Simulation summary

Crystal, Case, Method, Remark, Reaction energy for uptake of the ligand [eV]
m-HfO₂(1̄11) fluorinated to 18.3 F per nm², "reaction HfH* + F* + SiH4(g) → HfH2* + SiH3F(g) at a top Hf atom (originally bonded to 6 F; already out on the surface, 6.3 Å from its lattice site), in a rebuilt form of the surface, 1.31 nm² cell", r²SCAN+rVV10, "not checked against measurements; includes a rearrangement of the surface; the surface has many rebuilt forms, and lower ones may exist; the surface is metastable, as it has a lower form", 0.82